Calculated properties

According to GGA-PBEsol, ZrV₂B₂ (I4/mmm) has a lattice constant a of 3.387 Å, a lattice constant c of 9.917 Å, a density of 6.267 g/cm³ and a mean distance to the nearest neighbour of 2.149 Å.
According to N12, In₂Ga₂AsBi₃ (Pmm2) (on the lattice of In2Ga2AsSb3) has a density of states within about 0.2 eV of the Fermi level of 0.094 states/eV per atom.
At the GGA-PBEsol level, Ga₄NP₂Sb (P-4m2) (remark: without LO-TO splitting) shows a top optical phonon of 426 cm⁻¹.
According to PET-MAD-S 1.6 (machine-learned potential), Ag₂Ru₅ (I4/mmm) has a lowest optical phonon at the zone centre (negative if imaginary) of 63.13 cm⁻¹.